First-principles data

HSE06+rVV10 on r²SCAN+rVV10 geometries predicts that single Cu atom on freestanding pristine monolayer ZrS2 in the 1T phase (remark: the same calculation in r2SCAN+rVV10 missed its lab check; may not be converged) has an energy of the transition state for crossing the sheet, with the free atom as zero of -0.13 eV. PBE0-D3(BJ)//ωB97X-D3(BJ) predicts that the process BaH(g) + e⁻ → Ba(g) + H⁺(g) + 2e⁻ (remark: not checked against measurements) has a thermochemical reaction threshold ΔE(0 K) of 15.77 eV. PBE0-D3(BJ) gives the gas-phase reaction ZnCl2(NCMe) → ZnCl2 + MeCN (NCMe: acetonitrile) (remark: not checked against measurements) a reaction enthalpy for bond cleavage at 298 K of 57.6 kJ mol⁻¹ and an entropy of reaction at 298 K and 1 bar of 91 J/(mol K). r²SCAN+rVV10 gives SiMe3(OEt) adsorbed on bare β-Mo2N(001) (coverage 0.69 per nm², intact) (remark: the surface is metastable, as it has a lower form) a surface deformation energy of 0.11 eV, an adsorbate deformation energy of 0.18 eV, an interaction energy of adsorbate and substrate frozen in their adsorbed geometries of -1.64 eV and a non-local van der Waals contribution to the adsorption energy of -0.66 eV. r²SCAN+rVV10 gives the reaction Si-O + HF → Si-F + H-O of one molecule with one Si-O bond in amorphous organosilicate dielectric (SiCOH) averaging 0.67 methyl groups per silicon atom (simulated as Si27C18O45H54) (at one 1.61 Å bond picked as typical, with the attacked Si bonded to 4 O, and the leaving O to 2 Si at an angle of 145° to the bond, with the molecule beside it, before it reacts) (remark: the glass is a bond-switching model) a leaving-group distance d(Si–O_lg) at the attacked Si of 1.61 Å, a Si–F distance (attacked atom to the molecule's F) of 4.01 Å, a distance between the F of the molecule and the transferred H of 0.95 Å and an O···H distance (leaving atom to transferred atom) of 4.28 Å. r²SCAN+rVV10 gives the etch step (*N)3Si(NH2) + HF(g) → (*N)3SiF + NH3(g) (HF replacing NH2, with a neighbouring group of the surface as the proton's relay) on NH2/NH-terminated β-Si3N4(10-10) (4.5 NH2/nm², 4.5 NH/nm²) (1.32 nm² cell) a product Si-F bond length (new bond) of 1.62 Å and a product N-H bond length (new bond) of 1.01 Å. DD-PBE0 on HSE06 geometries gives the point defect N_i in alpha-quartz silicon dioxide (charge 0, spin 1/2, about C1 symmetry, nucleus: Si with 4 O at 1.61 Å, 3.73 Å from the atom with the most spin) a spin density integrated over the atom's Voronoi cell of 0.000 electrons. r²SCAN+rVV10 on rev-vdW-DF2 geometries predicts that an ordered monolayer of the phosphonic acid C4H11O3P (R-PO(OH)2 → RPO3* + H2, R = butyl) on bare Mo(110) (4.77 molecules per nm², 1 per cell) (remark: not checked against measurements) has a SAM formation energy per molecule vs the unfunctionalized surface and gas-phase precursor (negative if exothermic) of -3.61 eV and a substrate work function before coating of 4.76 eV. scalar-relativistic ωB97M-V predicts that the Ga–Sr pair (neutral atoms, isolated) (lowest electronic state found, head-on collision, by centre-of-mass energy) (remark: not checked against measurements) has an apsis of the collision at 1 eV of 2.393 Å, an apsis of the collision at 3 eV of 2.100 Å, an apsis of the collision at 10 eV of 1.733 Å, an apsis of the collision at 30 eV of 1.401 Å, an apsis of the collision at 100 eV of 1.083 Å and an apsis of the collision at 300 eV of 0.828 Å. r²SCAN+rVV10//rev-vdW-DF2 gives tetragonal MoSi2(112) slab with Si termination and a PF3 adsorbate layer (1.24 nm² cell) (remark: not checked against measurements; the surface itself rearranges) an average adsorption energy per adsorbate at a coverage of 4.8 nm⁻² (negative if bound) of -0.60 eV. r²SCAN with half a core hole gives the O atom (of those within 4 Å) whose 1s level changes most at an O vacancy (charge +2) in amorphous indium zinc oxide with an atomic In:Zn ratio of 1:3 (remark: such values missed their lab check; a learned potential made the glass; some sites include a lasting rearrangement of the glass) a 1σ width of the distribution of O K-edge absorption centroid shifts over 16 sites of 0.23 eV, a first-moment (centroid) shift ΔE of the O K-edge absorption versus the same atom in the defect-free host, mean for the 4 sites coordinated to 2 In and 2 Zn of -0.08 eV, a first-moment (centroid) shift ΔE of the O K-edge absorption versus the same atom in the defect-free host, mean for the 6 sites coordinated to 1 In and 3 Zn of -0.07 eV and a shift of the centroid of the O K-edge absorption (relative to the same atom without the defect, mean over the 3 sites where it's bonded to 4 Zn) of -0.30 eV. ωB97M-V//ωB97X-D3(BJ) gives the gas-phase dissociation InI2⁺ → InI + I⁺ (remark: not checked against measurements) a dissociation energy at 0 K of 3.86 eV. optB88-vdW//rev-vdW-DF2 predicts that SiH adsorbed on Ir(211) (1.09 nm² cell) (remark: at best metastable in rev-vdW-DF2; a forced packing, past saturation) has an average formation energy per adsorbate at a coverage of 16.4 nm⁻², relative to gas-phase SiH4 and H2 of -0.90 eV. PBEsol predicts that wurtzite-structure Al0.67Sc0.33N with 12.5% of its cation sites occupied by In (stress-free, one quasi-random Al26Sc16In6N48 cell, uniform polarization reversal through the layered hexagonal structure) (remark: not checked against measurements) has a ferroelectric switching energy barrier of 83.0 meV per formula unit, an E_reversed − E_initial (dopants fixed in place) of 6.0 meV per formula unit and a spontaneous polarization Ps (half the switched charge along c) of 108.6 μC cm⁻². HSE06 ΔSCF on r²SCAN+rVV10 geometries gives a Cl atom (in Cl4Ta; bonded to Ta, and to In of the surface) of reacted TaCl5 (split into Cl4Ta (on In and O) and Cl (on Ga)) on amorphous InGaZnO4 bearing 6.9 OH groups per square nanometer (coverage 0.86 per nm²) (remark: not checked against measurements; one small patch, and a learned potential made the glass; the surface is metastable, as it has a lower form; other products may be lower) a Cl 2p3/2 CLS w.r.t. site-averaged Ta-bound Cl in TaCl5(g) of -2.54 eV. ωB97X-D3(BJ) gives gaseous ZrH(NHMe)3⁻ (doublet, anion of: hydridotris(methylamido)zirconium) (remark: the ion is at best metastable) a distance between the central Zr atom and a coordinating H atom of 1.970 Å, a shortest center-to-ligand Zr-N distance of 2.101 Å, a longest Zr–N distance from the central atom to a ligand of 2.110 Å, a smallest H–Zr–N bond angle of 94 deg, a ∠(H–Zr–N)_max of 127 deg and a smallest N–Zr–N bond angle of 99 deg. ωB97M-V//ωB97X-D3(BJ) predicts that gaseous VI3⁺ (doublet, cation of: vanadium triiodide) has an electronic energy of the S = 3/2 state relative to the S = 1/2 state of 0.49 eV. r²SCAN+rVV10 predicts that a free-standing (01-11) film of 8 cation layers cut from hexagonal (P-3m1) La2O3 (indexed on a 3.9 × 3.9 × 6.1 Å cell, bare) (remark: not checked against measurements; the k-mesh can miss a band edge) has an electron affinity (EA) based on the bulk conduction band edge, averaged over the top and bottom surfaces of 1.00 eV. HSE06 gives the point defect Ru_Al in CuAu-I Ga0.5Al0.5As (an ordered alloy) (remark: less sure for a partly filled d or f shell; a charge may not be stable) a (1-/2-) double acceptor level above the valence band of 1.70 eV and a (1-/2-) double acceptor level below the conduction band of 0.15 eV. r²SCAN+rVV10//rev-vdW-DF2 gives the reaction BH3* → BH2* + H* on Rh(211) (remark: not checked against measurements; the slab's lower magnetic state isn't used) a ΔrE for separately adsorbed species of -0.47 eV. rev-vdW-DF2 on r²SCAN+rVV10 geometries gives the reaction Si-N + H2 → Si-H + H-N of one molecule with one Si-N bond in Si-rich hydrogenated amorphous silicon nitride (a-SiN:H, 13 at.% H, Si52N56H16 supercell) (mean over 3 typical bonds) (remark: barely checked against measurements; the glass is a bond-switching model; probably about 0.2 eV too low, to judge by coupled cluster on molecules; at some sites the attacked bond doesn't fully break; at some sites a higher saddle may lie on the way) an energy of the activated complex relative to the free gas and the bare glass of 2.42 eV and an Ea (from the molecule's lowest state next to the bond) of 2.29 eV. r2SCAN predicts that the point defect Li_i in cuprite (dicopper oxide) has a QTAIM charge of the Li atom with the defect in the +1 charge state of 0.90 e and a QTAIM charge of the Li atom with the defect in the 0 charge state of 0.89 e. PBE0-D3(BJ)//ωB97X-D3(BJ) gives the gas-phase dissociative electron attachment e⁻ + Mo(O)MeCl → MoOCl⁻ + CH3 (remark: not checked against measurements; a ground state's spin is unsure) a thermochemical reaction threshold ΔE(0 K) of 1.47 eV. HSE06 gives the point defect Rh_i in 4H-carborundum (in its lowest form at each charge) (remark: the spin is unsure; not checked against measurements) a (1+/0) donor level above the valence band of 1.29 eV, a pressure dependence of the (+1/0) level above EV, d(ET − EV)/dP of 20 meV/GPa and a pressure coefficient of the (+1/0) transition level relative to the conduction band, as depth below the CBM of -18 meV/GPa. rev-vdW-DF2//r²SCAN+rVV10 gives hexafluoroacetylacetone (enol) adsorbed on bare rutile TiO2(110) (coverage 0.87 per nm², intact) (remark: not checked against measurements; depends on the slab's thickness; at best metastable, as a reacted form is lower in r2SCAN+rVV10) a ΔE_ads (negative means binding) of -1.30 eV. RPBE at r²SCAN's lattice gives the Nb_Zr-H_i associate in m-zirconium oxide (charge 0, C1 symmetry, local vibrational mode: the 3rd highest of 3) an ω_harm of 960 cm⁻¹. RPBE gives interfacial Ag in the Cu(111)/Si3N4(0001) coincidence interface (beta polymorph of Si3N4) (one solute atom per 0.50 nm², matched at 9:1 surface cells, rotated by 0°, Si3N4 strained by -0.3% and -0.3%) (remark: not checked against measurements; an idealized interface, with no sites tried inside the Si3N4) a minimum segregation energy over all sites, relative to a substitutional site in bulk Cu (negative if bound) of -0.26 eV. ωB97M(2) with measured sublimation enthalpies gives the reaction RuCl2(CO)3(g) + H2(g) → Ru(s) + 3 CO(g) + 2 HCl(g) (remark: the same calculation in ωB97M-V missed its lab check) a change in enthalpy on reaction, ΔH, at 298 K of 1.29 eV. PBEsol gives perovskite BaSnO3 ((001) film at +3% biaxial strain, space group Fmmm, pseudocubic axes a ≤ b) (remark: the same calculation in r2SCAN+rVV10 missed its lab check; its symmetry isn't settled; the gap is narrow, which makes responses unsure; r2SCAN+rVV10 missed a lab check of how strain shifts anatase's soft mode) an a-axis soft-mode contribution normalized to the a-axis ionic dielectric constant of 0.34, a Δε_soft/ε_ion along b of 0.38 and a soft-mode share of the c-axis lattice permittivity of 0.46. rev-vdW-DF2 on r²SCAN+rVV10 geometries predicts that an isolated Au atom on suspended defect-free single-layer 2H-MoS2, strained 4% biaxially in tension (remark: not checked against measurements) has a penetration barrier through the sheet from the landing site of 3.19 eV. optB86b-vdW on r²SCAN geometries predicts that vacancy-mediated cobalt diffusion in nickel monosilicide (NiSi) (Pnma, orthorhombic) (on Si's site, paired with a vacancy of Si, axes b < a < c, rich limits set by the pure elements or spontaneous vacancies, ignoring other compounds) (remark: the same calculation in r2SCAN missed its lab check; an upper bound; diffusion in real samples may be far faster) has a Ni-rich activation energy for diffusion via equilibrium vacancies of 1.61 eV and a Si-rich activation energy for diffusion via equilibrium vacancies of 2.59 eV. r2SCAN gives copper interstitial migration in rhombohedral lanthanum aluminum oxide (path: the lowest for long-range travel, charge +2) (remark: rough, as the host's stress is far from linear; depends on the cell's size; not checked against measurements) a pressure derivative of the migration barrier, dE_m/dP of 4.7 Å^3.